Computed values

* Fe₂K₃O₁₂P₃ in C2/c: r2SCAN+U calculated band gap 2.64 eV
* BeGeNi₄ in P4/mmm: r2SCAN meta-GGA net magnetic moment μ 0.00 μB/atom
* half-Heusler RhSnTa, temperature: 900, doping: 20: r2SCAN meta-GGA Nv*K* for electrons (n = 10²⁰ cm⁻³, T = 900 K) 2.2, best-to-worst-axis S²σ ratio at 900 K, at the electron concentration that maximises the best-axis S²σ 1.0, p-type Fermi surface complexity factor Nv*K* at 10²⁰ cm⁻³ and 900 K 8.1, p-type power factor anisotropy at 900 K (best-axis peak over worst-axis value at the same doping) 1.0
* CrGeO₄ in I4₁md: r2SCAN meta-GGA mass per unit volume 5.58 g/cm^3, formation energy ΔEcp relative to the most competing phases 26 meV/atom, crystal binding energy relative to isolated atoms 5.10 eV atom⁻¹, DOS at EF 0.09 per eV per atom
* U3O6F in P-1: r2SCAN meta-GGA volume per atom 12.4 A^3/atom
* LiNi₂O₄ in Imma: r2SCAN+U volume per atom 9.2 A^3/atom
* Ba₂H₄Pd in P2₁/m: r2SCAN meta-GGA volume per atom 17.8 A^3/atom
* Cl₆KNb in F4̄3m: HSE06 hybrid DFT calculated minimum direct band gap 3.16 eV
* La₂SnTe₃ in P2₁/m: HSEsol volume per atom 30.7 A^3/atom
* CuF₆LiMn in P4₂nm: r2SCAN meta-GGA enthalpy of formation -2.58 eV atom⁻¹
* MnOsSi in Pnma: r2SCAN meta-GGA mass per unit volume 10.63 g/cm^3, formation energy ΔEcp relative to the most competing phases -37 meV/atom, crystal binding energy relative to isolated atoms 5.73 eV atom⁻¹, DOS at EF 0.37 per eV per atom
* SrGe(BO3)2 in R-3: r2SCAN meta-GGA volume per atom 10.8 A^3/atom